[r2SCAN] NaGe2N3 (Cm): r2SCAN high-frequency relative permittivity = 4.75
[r2SCAN] NaZnP (P4/nmm): r2SCAN high-frequency relative permittivity = 7.83
[r2SCAN] Ba2SiP4 (I-42d): r2SCAN high-frequency relative permittivity = 8.93
[r2SCAN] LiBaPO4 (P31c): r2SCAN high-frequency relative permittivity = 2.69